## FeTeSe (space group P2/m)
HSE06 results
computed E$_{g}$^dir: 0.699 eV

## Ba2WCuO6 (space group I4/mmm)
LDA results
remark: doubtful: the run may have ended in a false, metastable or unconverged electronic or spin state
electronic DOS in a window of about ±0.2 eV centered on the Fermi energy: 0.262 states/eV per atom
largest local spin magnetic moment μ$_{spin}$: 0.000 μB

## tetragonal Cr$_{2}$Ti$_{3}$C$_{2}$N$_{3}$ (space group I4mm, No. 107)
PBEsol results
electronic DOS in a window of about ±0.2 eV centered on the Fermi energy: 0.512 states/eV per atom
near-E$_{F}$ spin polarization: 16.19 %
largest local spin magnetic moment μ$_{spin}$: 2.302 μB

## C4Cl6 (space group R-3m), at 4.5 GPa
r2SCAN+D4 results
average volume per atom: 17.8 Å³ per atom

## orthorhombic CrAsSe (space group Pca2$_{1}$, No. 29), up-up-down-down spin configuration
LDA+U results
total magnetic moment per atom: 0.00 Bohr magnetons per atom

## orthorhombic BiNbTaO$_{7}$F (space group Amm2, No. 38)
r2SCAN results
remark: doubtful
computed E$_{g}$^dir: 0.668 eV

## LaAu4Sn (space group F-43m)
PET-OMat-S (machine-learned potential) results
E$_{f}$: -0.49 eV/atom

## monoclinic SnIn$_{2}$Pd$_{3}$Cu$_{3}$Sb (space group Pm, No. 6), biaxially strained by +1% in the (001) plane
PBEsol results
remark: doubtful
E$_{strain}$: 1.854 meV/atom

## Hf3SSeTe4 (space group P3m1), +1.6% biaxial strain in the (0001) plane
LDA results
electronic DOS in a window of about ±0.2 eV centered on the Fermi energy: 0.181 states/eV per atom

## tetragonal Al$_{4}$FeSc$_{2}$Si$_{2}$ (space group I4/mmm, No. 139)
MS-PBEl results
E$_{f}$: -0.45 eV/atom

## cubic Ga$_{3}$MnSr (space group Pm-3m, No. 221)
r2SCAN results
average volume per atom: 21.2 Å³ per atom

## tetragonal TiCaN$_{2}$ (space group I-42d, No. 122)
MS1 results
direction-averaged hole mass m$_{h}$ (harmonic mean): 1.245 m0

## Mg3IrO6 (space group R-3), -2% biaxial strain in the (0001) plane
PBEsol results
average volume per atom: 10.6 Å³ per atom

## C16H20S2 (space group P-1), at 2 GPa
HSE06+D3(BJ) results
average volume per atom: 8.1 Å³ per atom

## monoclinic MoV$_{2}$O$_{8}$ (space group C2/m, No. 12), at 6 GPa
SOGGA results
electronic DOS in a window of about ±0.4 eV centered on the Fermi energy: 0.155 states/eV per atom

## orthorhombic GeSi$_{2}$O$_{6}$ (space group C222, No. 21), biaxially strained by -0.8% in the (001) plane
mBJ results
computed E$_{g}$^dir: 7.297 eV

## trigonal Ni$_{4}$Ca$_{3}$Sr (space group P3m1, No. 156)
PET-OMat-S (machine-learned potential) results
E$_{f}$: -0.14 eV/atom

## tetragonal TlCs$_{2}$Cl$_{5}$ (space group I4mm, No. 107), -0.75% strain applied along the [110] axis
HSE06 results
unit cell dimension a: 7.889 Å
lattice parameter c: 9.894 Å
ρ: 3.492 g/cm3
mean nearest-neighbour distance: 2.801 Å
minimum first-shell coordination distance d$_{min}$ of Cl: 2.456 Å
largest Cl–ligand distance in the first coordination shell: 2.550 Å

## rhombohedral Al$_{7}$Ta$_{6}$ (space group R-3m, No. 166), -1% strain applied along the [11-20] axis
EAM (force field) results
average volume per atom: 17.5 Å³ per atom

## trigonal CrCdInBr$_{6}$ (space group P312, No. 149)
r2SCAN results
total magnetic moment per atom: 0.33 Bohr magnetons per atom

## HfVAg (space group P4/nmm)
LDA results
electronic DOS in a window of about ±0.2 eV centered on the Fermi energy: 1.022 states/eV per atom

## trigonal Ni$_{6}$PdSi$_{4}$ (space group P3m1, No. 156), cell parameters taken from PdNi$_{6}$Ge$_{4}$
r2SCAN results
mean nearest-neighbour distance: 2.360 Å
average Si-site bond length (first coordination sphere): 2.516 Å

## La2Ni17 (space group R-3m)
PBEsol results
lowest Γ-point phonon frequency excluding acoustic modes (imaginary reported as negative): 80.93 cm⁻¹

## CaAuAs (space group P-6m2)
HSE06 results
electronic DOS in a window of about ±0.2 eV centered on the Fermi energy: 0.177 states/eV per atom
average Fermi velocity: 5.778 10⁵ m/s

## trigonal Ni$_{3}$Pd$_{2}$Co$_{3}$ (space group P3m1, No. 156)
EAM (force field) results
c$_{44}$: 46.58 GPa
Voigt-Reuss-Hill Poisson ratio ν$_{VRH}$: 0.344
longitudinal wave velocity of the polycrystalline aggregate: 4.905 km s⁻¹
polycrystalline shear wave velocity: 2.390 km s⁻¹
θ$_{D}$^el: 347.6 K

## orthorhombic Ca$_{2}$C$_{3}$ (space group Pnnm, No. 58)
DD-PBE0 results
computed E$_{g}$^dir: 2.884 eV

## orthorhombic SrGe$_{2}$Se$_{3}$ (space group Immm, No. 71)
OFR2 results
average volume per atom: 24.7 Å³ per atom

## C3H20N4S10 (space group Fmm2), at 1 GPa
rVV10 results
lowest Γ-point phonon frequency excluding acoustic modes (imaginary reported as negative): 18.94 cm⁻¹

## Ba2CoPtN (space group P4/mmm)
revTPSS results
remark: not the ground state; doubtful
electronic DOS in a window of about ±0.2 eV centered on the Fermi energy: 0.452 states/eV per atom

## tetragonal Ru$_{4}$MnGe$_{3}$ (space group I4/mmm, No. 139)
optB88-vdW results
total magnetic moment per atom: 0.00 Bohr magnetons per atom

## orthorhombic IrTi$_{3}$ (space group Immm, No. 71)
r2SCAN results
ρ: 8.949 g/cm3
mean nearest-neighbour distance: 2.671 Å
unit cell dimension a: 3.075 Å
lattice parameter b: 4.439 Å
lattice parameter c: 9.131 Å
shortest Ir–X distance (X any atom): 2.662 Å

## orthorhombic BiYLa$_{2}$Te$_{2}$ (space group Imm2, No. 44)
HSE12 results
electronic DOS in a window of about ±0.2 eV centered on the Fermi energy: 0.410 states/eV per atom